First-principles data

When a Si vacancy defect in 4H-silicon carbide (4H polytype, charge -2, spin 1, on the quasi-cubic site of Si, about Cs symmetry, nucleus: Si with 4 C at 1.83 to 1.90 Å, 1.83 Å from the atom with the most spin) is calculated with PBEsol on HSE06 geometries (remark: not fully relaxed; the isotropic part lacks core polarization), the A_iso(²⁹Si) is 10.9 MHz and the silicon-29 dipolar hyperfine coupling constant (A∥ − A_iso)/2 is 0.25 MHz.

We ran LDA on wurtzite ZnO doped with 8.33% Be on the cation sites ((0001) film, +1% biaxial strain, one Zn₄₄Be₄O₄₈ SQS, single-domain) (remark: not checked against measurements) and found that its stiffness tensor element c11 is 227 GPa, its stiffness tensor element c12 is 132 GPa, its stiffness tensor element c13 is 118 GPa, its stiffness tensor element c33 is 230 GPa and its stiffness tensor element c44 is 44 GPa.

We ran r²SCAN+rVV10 on H/Al(110) with 17.8 H atoms nm⁻² adsorbed on the originally clean surface (periodic surface cell, 0.90 nm² in area) (remark: a rebuilt layer, which a real surface needn't reach) and found that its mean net atomic charge (Bader) before modification, surface Al that gains 4 added H neighbours is -0.07 e, its mean Al–Al back-bond length before modification, for back bonds that stay intact, surface Al bonded to 4 of the added H is 2.791 Å and its mean Al–Al back-bond length after modification, intact back bonds of surface Al bonded to 4 added H is 2.852 Å.

When an O atom (bonded to 1 In, 1 Ga and 1 Zn; 2.68 Å from the defect) at an O vacancy holding one H (charge -1; as H on metal; the missing O was bonded to 2 In, 1 Ga and 1 Zn; nearest metals In at 1.9 Å, Ga at 1.9 Å, Zn at 2.0 Å, In at 2.7 Å and Ga at 3.6 Å) in amorphous InGaZnO₄ generated with a cooling rate of 270 K/ps is calculated with r²SCAN (remark: such values missed their lab check; a learned potential made the glass; it may ionize in a larger cell; metals trap two of the electrons, and in HSE06 such forms are almost never as stable as charge +1), the C_Q (e²qQ/h) of ¹⁷O is 3.95 MHz and the EFG asymmetry parameter η is 0.10.

When a surface Al atom (bonded to 5 O, and to N of the adsorbate; 1.8 Å below the adsorbate-free surface's top heavy atom) beside intact adsorbed HNEt2 on a-Al₂O₃ (7.2 OH/nm²) (surface concentration Γ = 0.90 nm⁻²) is calculated with r²SCAN ΔSCF on r²SCAN+rVV10 geometries (remark: one small patch, and a learned potential made the glass; the surface is metastable, as it has a lower form; its calibration, in a metal, may not carry over), the binding energy E_b of the aluminum 2p3/2 level with respect to the vacuum level of the surface without adsorbates (calibrated to one measured line) is 79.78 eV.

When (ethylcyclopentadienyl)(pyrrolyl)ruthenium adsorbed on a-Ta₂O₅ (4.7 OH/nm²) (1.27 nm² of surface per supercell) is calculated with optB88-vdW//r²SCAN+rVV10 (remark: not checked against measurements; one patch of a glass that a learned potential made; the slab has a lower form), the E_ads of the molecule (negative = bound) is -2.13 eV.

When a freestanding 0.64-nm-thick (100)-oriented thin film of TiN (titanium nitride) (Fm3̄m, cubic) (slab of 3 atomic layers, ordered O adlayer (5.6 atoms/nm²) on the top surface, 300 K, transport along [011]) is calculated with r²SCAN (remark: not checked against measurements; partly reconstructed from the ideal cut), the ballistic conductance per width G/W at -0.2 eV relative to the Fermi level is 5.75 G₀/nm, the ballistic conductance per width G/W at -0.1 eV relative to the Fermi level is 6.12 G₀/nm, the ballistic conductance per width G/W at +0.1 eV relative to the Fermi level is 6.36 G₀/nm and the ballistic conductance per width G/W at +0.2 eV relative to the Fermi level is 6.61 G₀/nm.

When the gas-phase dissociative electron attachment e⁻ + SiI(NMe2) → SiI⁻ + NMe2 is calculated with B2GP-PLYP-D3(BJ)//ωB97X-D3(BJ) (remark: not checked against measurements), the thermodynamic threshold energy at 0 K is 2.49 eV.

We ran one-shot HSE06 on r²SCAN+rVV10 orbitals and geometries on a free-standing (001) film of 5 cation layers cut from polar orthorhombic (Pca21) Hf0.5Zr0.5O2 (polar axis c, Hf and Zr in alternate planes, bare, faces named by its polarization as cut) (remark: not checked against measurements; the film left that phase as it relaxed, and what it became depends on the search) and found that its surface excess energy per unit area relative to the parent crystal, averaged over both sides is 1.430 J/m^2 and its energy with respect to the bulk monoclinic (P21/c) phase is 538.9 meV per cation.

We ran HSE06-D3(BJ)//r²SCAN+rVV10 on the etch reaction LiF(s) + CH4(g) → Li(CH3)(g) + HF(g) of LiF bulk (Fm-3m) (remark: only r2SCAN+rVV10 has a lab check's verdict) and found that its ΔE_overall per atom removed is 5.69 eV.

We ran r²SCAN+rVV10 on the etch step (*Si)SnF3 + *Si-F → *Si + *Si + SnF4(g) (SnF4 leaving, with a neighbour's F; once the site has reacted with 2 F2; Sn in place of the reacting Si atom) on F/Si(100)-(2×1) with F-Si-Si-F dimers (simulation box with 1.18 nm² in-plane area) (remark: its k-points omit Γ, so the gap may be too wide) and found that its highest occupied orbital energy of the initial slab on the absolute vacuum scale is -7.17 eV and its E_LUMO − E_vac of the slab before reaction is -5.54 eV.

We ran r²SCAN+rVV10 on isolated yttrium atom on a free-standing hexagonal BN monolayer with a divacancy (at the top of the penetration barrier) and found that its distortion energy of the sheet is 2.55 eV.

We ran r²SCAN+rVV10 on octamethylcyclotetrasiloxane adsorbed on α-cristobalite SiO2(101) with 4.9 single silanols per nm² (adsorbed without dissociation, 0.61/nm²) (remark: this method missed its lab check) and found that its E_slab+ads − E_slab − E_ads,free is -1.10 eV.

When interstitial F at the Σ3 (111)[1-10] symmetric tilt grain boundary in CsCl-type NiAl (one solute atom per 0.57 nm²) is calculated with GGA-PBEsol (remark: not checked against measurements), the ΔW_sep per solute atom (Rice-Wang), solute at the most stable site of either fracture surface, negative for embrittlement is -3.06 eV.

When thermal ALD of TiAl on Al-terminated γ-TiAl(110) from Ti(N(CH3)2)3Cp, then Al(N(CH3)2)3, then H2 (doses: 10 Pa for 2 s then 100 Pa for 10 s then 100 Pa for 10 s, with 5 s purges) is calculated with a mean-field microkinetic model on optB88-vdW//rev-vdW-DF2 (worse than guessing on published processes) (remark: this model missed its lab check; the model has no sink for the precursor's carbon, so any that stays limits growth; saturation is unsure, as dense layers rebuild the surface; no growth of TiAl, with solid TiC favoured; that may be false, as this functional puts deposition too far uphill), the net Al GPC at 100 °C is 0.00 atoms/nm², the net Ti GPC at 100 °C is 0.00 atoms/nm², the net Al GPC at 200 °C is 0.00 atoms/nm² and the net Ti GPC at 200 °C is 0.00 atoms/nm².

We ran r²SCAN with semicore states on an O atom (bonded to 1 In, 1 Ga and 2 Zn at 1.98 to 2.17 Å) in amorphous In-Ga-Zn-O (In:Ga:Zn = 1:1:2) (defect-free quenched configuration #2) (remark: such values missed their lab check; a learned potential made the glass) and found that its C_Q (e²qQ/h) of ¹⁷O is 2.63 MHz.

When HfOsGe (P6̄2m, hexagonal) (at the r2SCAN equilibrium geometry) is calculated with GGA-PBEsol, the G/A (ballistic) across (0001) is 0.757 ×10¹⁵ S/m², the G/A (ballistic) across (101̄0) is 0.235 ×10¹⁵ S/m², the G/A (ballistic) across (112̄0) is 0.233 ×10¹⁵ S/m² and the G/A (ballistic) across (101̄1) is 0.660 ×10¹⁵ S/m².

When the Si–Si bond-breaking reaction between liquid water and an edge SiH₂-Si unit of the H-saturated Si10 cage representing a silicon (100) facet (microsolvated by 3 additional waters, in pure water, direct adduct-free channel) is calculated with ωB97M-V/SMD//B3LYP-D4 (remark: this method missed its lab check), the E_el(reactant complex) − E_el(separated reactants) is -22.9 kJ/mol, the electronic energy of the reaction intermediate (bond broken, new group bound to the centre) relative to the isolated reactants is 60.0 kJ/mol, the relative electronic energy of TS2 (2 H transfers, separated reactants as zero) is 79.3 kJ/mol and the ΔE_elec of the product complex vs. separated reactants is -65.1 kJ/mol.

When the reaction O-H* + Hf(NMe2)4 → O-Hf(NMe2)3* + HNMe2 (Hf(NMe2)4 = tetrakis(dimethylamido)hafnium) at a full inhibitor layer of methanesulfonic acid (bound by MeSO3H + OH* → CH3SO3* + H2O; 4.2 per nm²), less one molecule per cell, on a-HfO₂ (6.7 OH/nm²) (10 Pa gas pressure, 1.19 nm² cell) is calculated with transition-state theory on optB88-vdW//r²SCAN+rVV10 (remark: not checked against measurements; an unconfirmed saddle; one patch of a glass that a learned potential made; the reference layer relaxed to a lower form; the separated products may be too high; with estimated vibrations), the log10 of the net turnover frequency in s⁻¹ at 150 °C, neglecting competing reactions is -0.3, the log10 of the net turnover frequency in s⁻¹ at 250 °C, neglecting competing reactions is -1.6 and the log10 of the net turnover frequency in s⁻¹ at 350 °C, neglecting competing reactions is -2.6.

We ran rev-vdW-DF2 on an ordered monolayer of the thiol C12H10S (R-SH → RS* + ½ H2, R = biphenyl-4-yl) on bare (111)-oriented silver surface (3.47 molecules/nm², 1 per cell) (remark: this kind of calculation missed its lab check; without the metal adatoms that real thiolates bind) and found that its z_max(molecules) − z_max(uncoated surface), excluding H atoms is 8.1 Å.

We ran B2GP-PLYP-D3(BJ)//ωB97X-D3(BJ) on gaseous MoO2H2 (name: dihydridodioxomolybdenum) (remark: not checked against measurements) and found that its adiabatic ionization potential with rearrangement of the cation is 8.78 eV, its VEA is 1.50 eV, its AEA is 2.12 eV and its negative-ion vertical detachment energy is 2.52 eV.

When interstitial Zn in MgO (Fm-3m) (charge +2, no free-carrier scattering, 1e20 defects/cm³, 300 K, relaxation-time approximation) is calculated with HSE06 (partly with r²SCAN force constants) + T-matrix and Boltzmann transport (remark: the same calculation in r2SCAN missed its lab check on dopants that give free carriers; the defect's scattering is probably a little low), the phonon frequency at 50% cumulative lattice thermal conductivity is 6.3 THz and the phonon mean-free-path threshold below which 50% of heat conduction occurs is 23 nm.

We ran detailed balance with unit sticking on rev-vdW-DF2 on HCN* on Al-terminated θ-CuAl₂(001) (remark: this method missed its lab check on binding energies; the surface itself rearranges) and found that its log10 k_des(200 °C) in s⁻¹ is -0.6, its log10 k_des(300 °C) in s⁻¹ is 2.5 and its log10 k_des(400 °C) in s⁻¹ is 4.6.

We ran LAK on r²SCAN geometries on N-substituted SiGe (F-43m, 1.56% N occupancy on the Si site, 3.7×10²⁰ cm⁻³) (ordered alloy phase, periodic dopants in the neutral charge state, undoped r2SCAN lattice vectors, spin-orbit effects omitted) (remark: not checked against measurements) and found that its CB velocity ratio (doped/undoped, corrected for zone folding, at the E_F expected for 1 e⁻ per dopant) is 0.95, its fraction of spectral weight remaining in the unfolded conduction band at the one-electron-per-dopant filling level is 90 %, its relative N weight in conduction-band states at the one-electron-per-dopant filling level is 1.7 % and its host CB weight on the substitution site before doping (at E_F for one electron per dopant) is 0.7 %.